Simulation summary

According to r²SCAN+SOC, Mg₄PtPdGe₂ (112̄0) (space group P6̄m2, No. 187) (film thickness 4.4 Å) has an average DOS within approximately ±0.2 eV of the Fermi level of 0.371 states/eV per atom.